{"compound": "rhombohedral RbLi2YCl6", "space_group": "R-3", "method": "PET-OMAD-S (machine-learned potential)", "remark": "without LO-TO splitting", "highest zone-center phonon frequency [cm⁻¹]": 316}
{"compound": "rhombohedral ThOsH6", "space_group": "R-3m", "system": "under an applied pressure of 6 GPa", "method": "PBEsol+SOC", "remark": "without LO-TO splitting", "highest zone-center phonon frequency [cm⁻¹]": 2069}
{"compound": "tetragonal TiMoGe", "space_group": "P4/nmm", "method": "DFT (PBEsol)", "remark": "without LO-TO splitting", "highest zone-center phonon frequency [cm⁻¹]": 396}
{"compound": "tetragonal Mo2IrNi", "space_group": "I4/mmm", "method": "DFT (PBEsol)", "remark": "without LO-TO splitting", "highest zone-center phonon frequency [cm⁻¹]": 226}